Simulation summary

According to r²SCAN-L, Pt2Pd5 [C2/m] (+2% biaxial strain in the (001) plane) has a calculated energy gap of 0.00 eV.
At the B3LYP level, orthorhombic MoS3 [No. 62] (+2.4% biaxial strain in the (001) plane, other dimensions held) shows a calculated energy gap of 1.96 eV.
According to HSE06+D3(BJ), CdI2-type SiS2 has a calculated energy gap of 2.24 eV.
At the r²SCAN level, cubic TiZn6O8 [No. 225] shows a calculated energy gap of 2.07 eV.
At the v2-sregTM level, monoclinic Ta2BaO6 [No. 12] shows a calculated energy gap of 4.19 eV. Measurements on Ta2BaO6 (orthorhombic) find a band gap of 4.1 eV.
At the HSE06 level, AgScInAl [Pmmm] shows a calculated energy gap of 0.00 eV.
At the HSE06 level, trigonal ZnHgCd4Se6 [No. 156] shows a calculated energy gap of 1.14 eV.
At the HISS level, hexagonal Cu6PtCo [No. 187] (on the lattice of CoPtNi6) shows a calculated energy gap of 0.00 eV.